Computed values

With DFT-PBEsol, we obtain for Si1 Ti1 (Fm-3m) a density ρ of 3.944 g/cm³, an average nearest-neighbour interatomic distance of 2.519 angstrom, an a of 5.039 angstrom and an average distance from the Si site to its 6 nearest neighbors of 2.519 angstrom. As measured, Si1 Ti1 (Pnma) has a density of 4.21 g/cm³ (X-ray).
Calculations on C15 TaV2 (Fd-3m) (under biaxial strain of +2% in the (001) plane) with DFT-PBEsol yield a density ρ of 10.56 g/cm³, an average nearest-neighbour interatomic distance of 2.617 angstrom, a min. V–1NN distance of 2.488 angstrom, a maximum first-shell bond length around vanadium of 2.543 angstrom and a strain perpendicular to the (001) plane of -2.470 %.
With DFT-PBEsol, we obtain for 2H-CuInO2 (P6_3/mmc) a density ρ of 6.380 g/cm³, an average nearest-neighbour interatomic distance of 1.915 angstrom, an a of 3.310 angstrom, a c of 11.54 angstrom and an average distance from the In site to its 6 nearest neighbors of 2.185 angstrom.
With DFT-PBEsol, we obtain for AlB2-type YB2 (P6/mmm) a density ρ of 5.174 g/cm³, an average nearest-neighbour interatomic distance of 2.156 angstrom, an a of 3.274 angstrom, a c of 3.821 angstrom and an average distance from the Y site to its 12 nearest neighbors of 2.687 angstrom. Experiment gives YB2 (P6/mmm) a density of 5.07 g/cm³ (AlB2 type, calculated from lattice constants, X-ray density) and a = 3.298 Å (AlB2 type).
Calculations on chalcopyrite MgGeP2 with DFT-PBEsol yield a density ρ of 3.009 g/cm³, an average nearest-neighbour interatomic distance of 2.380 angstrom, an a of 5.768 angstrom, a c of 10.54 angstrom and an average distance from the P site to its 4 nearest neighbors of 2.432 angstrom. Experiment gives MgGeP2 (sphalerite, F-43m) a density of 2.92 g/cm³ (298 K, X-ray).
With DFT-PBEsol, we obtain for Co2 Si2 Zr1 (I4/mmm) a density ρ of 6.698 g/cm³, an average nearest-neighbour interatomic distance of 2.350 angstrom, an a of 3.705 angstrom, a c of 9.584 angstrom and an average distance from the Co site to its 4 nearest neighbors of 2.221 angstrom.
Calculations on Ni4 Sn4 Ti3 Zr1 (P-43m) with DFT-PBEsol yield a density ρ of 7.542 g/cm³, an average nearest-neighbour interatomic distance of 2.553 angstrom, an a of 5.924 angstrom, an average bond length from Ti to its 4 closest atoms of 2.553 angstrom and an average bond length from Zr to its 4 closest atoms of 2.602 angstrom.
Calculations on Hg1 O2 Pb1 (R-3m) with DFT-PBEsol yield a density ρ of 8.961 g/cm³, an average nearest-neighbour interatomic distance of 2.109 angstrom, an a of 3.816 angstrom, a c of 19.39 angstrom and an average distance from the Pb site to its 6 nearest neighbors of 2.541 angstrom.
With DFT-PBEsol, we obtain for wurtzite CdSe a density ρ of 5.624 g/cm³, an average nearest-neighbour interatomic distance of 2.636 angstrom, an a of 4.308 angstrom, a c of 7.031 angstrom and an average distance from the Cd site to its 4 nearest neighbors of 2.638 angstrom. Experiment gives it a density of 5.74 g/cm³ (300 K) and a = 4.298, c = 7.016 Å (wurtzite).
Calculations on La1 Zn1 (Pm-3m) with DFT-PBEsol yield a density ρ of 6.736 g/cm³, an average nearest-neighbour interatomic distance of 3.198 angstrom, an a of 3.693 angstrom and an average distance from the Zn site to its 8 nearest neighbors of 3.198 angstrom. Experimentally, it has a = 3.76 Å (B2).
With DFT-PBEsol, we obtain for Hf2 Pd1 (I4/mmm) a density ρ of 13.64 g/cm³, an average nearest-neighbour interatomic distance of 2.851 angstrom, an a of 3.258 angstrom, a c of 10.63 angstrom and an average distance from the Pd site to its 12 nearest neighbors of 2.987 angstrom. Experiment gives it a = 3.251, c = 11.061 Å (C11b).
Calculations on CaBr2 (Fm-3m) with DFT-r2SCAN yield a density ρ of 3.655 g/cm³, an average nearest-neighbour interatomic distance of 3.090 angstrom, an a of 7.135 angstrom and an average distance from the Br site to its 4 nearest neighbors of 3.090 angstrom. When CaBr2 (Pnnm) is measured, the density is 3.353 g/cm³ (given as specific gravity).
Calculations on N4 Ta1 Ti1 Zr2 (P4/mmm) with DFT-PBEsol yield a density ρ of 8.915 g/cm³, an average nearest-neighbour interatomic distance of 2.216 angstrom, an a of 4.431 angstrom, a c of 4.433 angstrom and an average distance from the Ta site to its 6 nearest neighbors of 2.216 angstrom.
With DFT-PBEsol, we obtain for Pd1 S1 (P4_2/mmc) a density ρ of 6.256 g/cm³, an average nearest-neighbour interatomic distance of 2.310 angstrom, an a of 3.475 angstrom, a c of 6.089 angstrom and an average distance from the Pd site to its 4 nearest neighbors of 2.310 angstrom. In the lab, Pd1 S1 (vysotskite, P42/m) shows a density of 6.69 g/cm³.
With DFT-PBEsol, we obtain for Cd2 Se1 Te1 (Cm) a density ρ of 5.750 g/cm³, an average nearest-neighbour interatomic distance of 2.688 angstrom, an a of 16.46 angstrom, a b-axis lattice constant of 4.456 angstrom, a c of 7.684 angstrom and an angle between the a and c axes of the conventional cell of 117.8 degrees.
Calculations on C2 V1 W1 (P-6m2) with DFT-PBEsol yield a density ρ of 11.08 g/cm³, an average nearest-neighbour interatomic distance of 2.134 angstrom, an a of 2.862 angstrom, a c of 5.469 angstrom and an average distance from the V site to its 6 nearest neighbors of 2.122 angstrom.
Calculations on Mg1 S3 Si1 (R-3) with DFT-PBEsol yield a density ρ of 2.804 g/cm³, an average nearest-neighbour interatomic distance of 2.338 angstrom, an a of 5.994 angstrom, a c of 16.96 angstrom and an average distance from the S site to its 3 nearest neighbors of 2.366 angstrom.
With DFT-PBEsol, we obtain for C1 Hf1 Mo1 O1 (P3m1) a density ρ of 11.24 g/cm³, an average nearest-neighbour interatomic distance of 2.210 angstrom, an a of 2.959 angstrom, a c of 5.895 angstrom and an average distance from the O site to its 6 nearest neighbors of 2.285 angstrom.
Calculations on fluorite-type PtGa2 (under biaxial strain of +2% in the (110) plane) with DFT-PBEsol yield a density ρ of 10.61 g/cm³, an average nearest-neighbour interatomic distance of 2.565 angstrom, a min. Pt–1NN distance of 2.565 angstrom, a maximum first-shell bond length around platinum of 2.582 angstrom and a strain perpendicular to the (110) plane of -3.124 %.
Calculations on B1 Hf1 Si1 Zr1 (P4/mmm) with DFT-PBEsol yield a density ρ of 7.787 g/cm³, an average nearest-neighbour interatomic distance of 2.542 angstrom, an a of 3.595 angstrom, a c of 5.092 angstrom and an average distance from the B site to its 6 nearest neighbors of 2.543 angstrom.
With DFT-PBEsol, we obtain for KNaI2 (P4/mmm) a density ρ of 3.434 g/cm³, an average nearest-neighbour interatomic distance of 3.367 angstrom, an average bond length from Na to its 6 closest atoms of 3.368 angstrom and an average bond length from K to its 6 closest atoms of 3.368 angstrom.
Calculations on B2AlP2Sb (P3m1) with DFT-PBEsol yield a density ρ of 3.864 g/cm³, an average nearest-neighbour interatomic distance of 2.120 angstrom, an a of 3.587 angstrom, a c of 8.959 angstrom and an average distance from the B site to its 4 nearest neighbors of 2.170 angstrom.
Calculations on C2 Hf1 Mo1 (P-3m1) with DFT-PBEsol yield a density ρ of 10.66 g/cm³, an average nearest-neighbour interatomic distance of 2.245 angstrom, an a of 3.125 angstrom, a c of 5.498 angstrom and an average distance from the Hf site to its 6 nearest neighbors of 2.316 angstrom.
Calculations on B4 N1 P3 (P-43m) with DFT-PBEsol yield a density ρ of 3.109 g/cm³, an average nearest-neighbour interatomic distance of 1.781 angstrom, an a of 4.313 angstrom, an average bond length from P to its 4 closest atoms of 1.934 angstrom and an average bond length from N to its 4 closest atoms of 1.690 angstrom.
With DFT-PBEsol, we obtain for Bi2 F1 O4 Y1 (P4/mmm) a density ρ of 8.030 g/cm³, an average nearest-neighbour interatomic distance of 2.352 angstrom, an a of 3.796 angstrom, a c of 8.464 angstrom and an average distance from the F site to its 20 nearest neighbors of 3.406 angstrom.
With DFT-r2SCAN, we obtain for Cu1 Ir3 (Pm-3m) a density ρ of 19.25 g/cm³, an average nearest-neighbour interatomic distance of 2.693 angstrom, an a of 3.808 angstrom, an average bond length from Ir to its 12 closest atoms of 2.693 angstrom and an average bond length from Cu to its 12 closest atoms of 2.693 angstrom.
With rev-vdW-DF2, we obtain for 3R-WSe2 (R3m) a density ρ of 9.157 g/cm³, an average nearest-neighbour interatomic distance of 2.544 angstrom, an a of 3.305 angstrom, a c of 19.66 angstrom and an average distance from the Se site to its 3 nearest neighbors of 2.544 angstrom. Experiment gives WSe2 (hexagonal, P63/mmc) a density of 9 g/cm³.
With DFT-PBEsol, we obtain for C1 N3 Zr4 (P4/mmm) a density ρ of 7.227 g/cm³, an average nearest-neighbour interatomic distance of 2.282 angstrom, an a of 3.239 angstrom, a c of 9.176 angstrom and an average distance from the Zr site to its 6 nearest neighbors of 2.292 angstrom.
Calculations on rock-salt LaS (Fm-3m) (+1% biaxial strain in the (001) plane) with DFT-PBEsol yield a density ρ of 5.700 g/cm³, an average nearest-neighbour interatomic distance of 2.897 angstrom, a min. S–1NN distance of 2.897 angstrom, a maximum first-shell bond length around sulfur of 2.932 angstrom and a strain perpendicular to the (001) plane of -0.207 %. Measurements on unstrained LaS (Fm-3m) find a density of 5.75 g/cm³ (293 K).
With DFT-r2SCAN, we obtain for Cd1 Cu2 S2 (I4/mmm) (remark: doubtful) a density ρ of 6.076 g/cm³.
With DFT-PBEsol, we obtain for zinc-blende BP (F-43m) (+2.4% biaxial strain in the (001) plane) a density ρ of 2.894 g/cm³, an average nearest-neighbour interatomic distance of 1.983 angstrom, a min. B–1NN distance of 1.983 angstrom, a maximum first-shell bond length around boron of 1.983 angstrom and a strain perpendicular to the (001) plane of -1.137 %. Experimentally, unstrained BP (cubic, F-43m) has a density of 2.97 g/cm³.
Calculations on Al2 Mo1 N2 V3 (P3m1) with DFT-PBEsol yield a density ρ of 5.866 g/cm³, an average nearest-neighbour interatomic distance of 2.181 angstrom, an a of 2.851 angstrom, a c of 13.30 angstrom and an average distance from the V site to its 3 nearest neighbors of 1.987 angstrom.